Simulation summary

With r2SCAN on HSE06 geometries, we obtain for the O-S pair (O(C)–S(C)) in 4H-silicon carbide (4H polytype, charge +1, spin 1/2, on the hexagonal site of C and the hexagonal site of C, about C1 symmetry, nucleus: Si with 1 O at 1.81 Å and 3 C at 1.84 to 1.87 Å, with the most spin) (remark: probably depends on the cell's size; sensitive to the k-mesh; rough, as it's sensitive to the k-mesh; the isotropic part lacks core polarization) a ²⁹Si a_iso of -28.0 MHz and a ²⁹Si anisotropic hyperfine parameter b (with A∥ = a + 2b) of -11.5 MHz.

Calculations on the Au-In pair (Au(Si)–In(Si)) in diamond cubic silicon (space group Fd-3m) (charge +1, spin 1/2, about Cs symmetry, nucleus: Si with 4 Si at 2.35 to 2.36 Å, 3.76 Å from the atom with the most spin) with PBEsol on HSE06 geometries (remark: the isotropic part lacks core polarization) yield a ²⁹Si a_iso of -8.40 MHz and a ²⁹Si anisotropic hyperfine parameter b (with A∥ = a + 2b) of -2.75 MHz.